DFT results

HSE predicts that an Al–B defect pair (AlSi–BSi) in Si (charge -1, spin 1/2, about C3v symmetry, nucleus: Si with 4 Si at 2.36 to 2.37 Å, 6.44 Å from the atom with the most spin, mean of 3 alike) (remark: probably depends on the cell's size; the isotropic part lacks core polarization) has a ²⁹Si principal hyperfine coupling constant (smallest in magnitude) of -0.64 MHz, a ²⁹Si hyperfine parameter A_2 (principal values ordered by magnitude) of -0.66 MHz and a ²⁹Si principal hyperfine coupling constant of largest magnitude of -6.07 MHz.